First-principles data

Crystal	Case	Method	net adsorbate charge (Bader partitioning of the electron density) [e]	Change in surface work function after adsorption [eV]	Highest harmonic wavenumber of the adsorbate [cm-1]
C(ads) on Ir(111) predosed with O to 5.8 atoms per nm²	surface cell area 1.03 nm²	rev-vdW-DF2	-0.44	0.05	608